Sn2MgCa3 [Ibam], 119Sn Mössbauer spectroscopy by r²SCAN => tin isomer shift referenced to SnO2 or CaSnO3 1.84 mm/s, Mössbauer quadrupole splitting of tin -1.10 mm/s, Sn-site V_zz 11.9 ×10²¹ V/m², asymmetry parameter η of the Sn EFG tensor 0.85
Co(H2PO2)Cl·H2O [Pbca] by r²SCAN+U+rVV10 => Neel temperature 4.9 K, mean-field estimate of the ordering temperature 15 K, paramagnetic Curie temperature θ_p -8.4 K, width of the magnon spectrum 3.1 meV, max. magnon speed 0.90 km s⁻¹
AuNbTa3 [P-1] by r²SCAN => mean net atomic charge of Ta from Bader analysis 0.31 e, mean net atomic charge of Nb from Bader analysis 0.46 e, mean net atomic charge of Au from Bader analysis -1.39 e
Y2Rh6P [Fm-3m] by r²SCAN => average Bader volume of Y 13.4 Å^3, average Bader volume of Rh 18.0 Å^3, average Bader volume of P 11.0 Å^3
Sr2CuRhO5 [Cmc21] by r²SCAN => calculated bandgap energy 0.06 eV
RhRuMgSb [F-43m] by HSE => calculated bandgap energy 0.00 eV
Sr2Pd4GaGe3 [P-4m2] by r²SCAN => mean net atomic charge of Sr from Bader analysis 1.41 e, mean net atomic charge of Pd from Bader analysis -0.73 e, mean net atomic charge of Ga from Bader analysis 0.26 e, mean net atomic charge of Ge from Bader analysis -0.05 e
Cu4Mg3P4 [Immm] by r²SCAN => 450 nm reflectance 45 %, 550 nm reflectance 43 %, 633 nm reflectance 37 %, 650 nm reflectance 36 %